Q: What does r²SCAN give for orthorhombic SrCaCd2O4 (#65)?
A: The theoretical density is 6.11 g/cm3, the energy relative to the most stable decomposition products is 29 meV/atom and the cohesive energy (E_coh) is 4.32 eV per atom.

Q: What does Boltzmann equation in r2SCAN give for rhombohedral La6WO12 (#148)?
A: The off-diagonal fraction κ_OD/κ_L at 300 K (BTE, r2SCAN) is 11.78 %, the κ_L,max/κ_L,min (r2SCAN, 300 K) is 1.32, the smallest principal value of the lattice thermal conductivity tensor at 300 K calculated with the r²SCAN functional is 3.26 W/m·K, the average frequency-normalised phonon broadening at 300 K at the r2SCAN level is 2.8 % and the average lattice thermal conductivity at 300 K from the Boltzmann transport equation with r2SCAN is 3.62 W/m·K.

Task: estimate the r2SCAN+rVV10 result for AuSn5Se4 (I4/mmm).
Answer: atomic volume 26 Å³/atom

Task: estimate the r²SCAN result for orthorhombic ScNiCu (#62) (spin-orbit: if heavy).
Answer: r2SCAN logarithmically averaged phonon energy ħω_log, with the spin-orbit coupling correction if any 15.7 meV and electron–phonon coupling constant times mean square phonon energy (r2SCAN, including any spin–orbit correction) 118 meV²

Task: estimate the r2SCAN+U result for trigonal FeAlTeO6 (#163).
Answer: theoretical density 5.52 g/cm3 and energy relative to the most stable decomposition products 70 meV/atom

Q: What does r²SCAN give for the (11-20) hexagonal ZrNiIr surface (#194) (no spin)?
A: The work function is 4.3 eV.

Q: What does r²SCAN give for orthorhombic CaAuIn2 (#63)?
A: The ΔH_f is -0.6 eV per atom.

Q: What does r2SCAN+rVV10 give for rhombohedral K4MgF6 (#167)?
A: The ΔH_f is -3.2 eV per atom.

Q: What does HSE give for cubic Ca3SbCl3 (#221)?
A: The calculated E_g (direct) is 2.74 eV, the theoretical density is 2.72 g/cm3 and the energy relative to the most stable decomposition products is 62 meV/atom.

Task: estimate the r²SCAN result for cubic W7Mo (#229).
Answer: bulk elastic modulus 313 GPa

Q: What does r2SCAN+rVV10 give for trigonal InGaTe (#156)?
A: The G-modulus is 21 GPa and the modulus of elasticity is 53 GPa.

Q: What does r²SCAN give for triclinic Ge2Te3 (#2)?
A: The G-modulus is 5 GPa and the modulus of elasticity is 13 GPa.

Q: What does r2SCAN+rVV10 give for rhombohedral Sr14Sn3As12 (#146)?
A: The net magnetization is 0.0 μ_B/atom.

Q: What does r²SCAN give for the (10-13) surface of CaAg2Te2 (P-3m1)?
A: The surface energy is 0.3 J/m².

Q: What does HSE06, on the structure from r2SCAN, of the electrons alone, at long wavelengths give for LiLa2FeO6 (R-3)?
A: The birefringence is 0.015 and the refr. index is 2.365.

Task: estimate the r²SCAN result for monoclinic Ca5ScO6 (#12).
Answer: r2SCAN electron-phonon resistivity at 300 K in the lowest-resistivity direction, including any SOC correction 22.61 μΩ-cm